HSE06@PBE run on orthorhombic SiP, isolated sheet, 2 ML finished: electron affinity = 3.7 eV
r2SCAN+rVV10 run on InGaSSe (space group P-3m1), isolated sheet, 3 ML (remark: doubtful) finished: electron affinity = 4.5 eV
LAK run on Al3PAs2 (space group Imm2), (010) surface, 12.0 Å film finished: electron affinity = 4.1 eV
DFT-PBE run on ZnO, slab cut parallel to the (10-10) plane, roughly 11 Å in thickness, outermost Zn sites occupied by Cd finished: electron affinity = 4.6 eV
BLYP run on zircon-type LuVO4 (space group I41/amd), (110) surface, 7.5 Å film finished: electron affinity = 4.5 eV
DFT-HSE06 run on ZnTe, slab cut parallel to the (10-10) plane, roughly 7 Å in thickness, outermost Te sites occupied by Se finished: electron affinity = 3.4 eV
HSEsol run on ordered ZnS0.5Se0.5 (10-10) surface (space group P6_3mc), 3.4 Å thick layer finished: electron affinity = 3.2 eV
DFT-PBE run on Cd3SSe2 (110) surface (space group Cmc2_1), 4.2 Å thick layer finished: electron affinity = 3.8 eV
PBE+D3(BJ) run on lonsdaleite (C) (space group P63/mmc), (0001) surface, 12.5 Å film, hydrogen-capped finished: electron affinity = 0.9 eV
DFT-PBE run on ordered Hf0.5Zr0.5O2 (010) surface (space group Pc), 5.2 Å thick layer finished: electron affinity = 3.3 eV
HSE06@PBE run on MgZn3O4 (space group Cm), (010) surface, 6.5 Å film finished: electron affinity = 3.8 eV
HSE06@PBE run on ordered Mg0.5Cd0.5S, slab cut parallel to the (11-20) plane, film thickness ~8 Å, {110}-oriented with respect to the parent cubic axes finished: electron affinity = 3.6 eV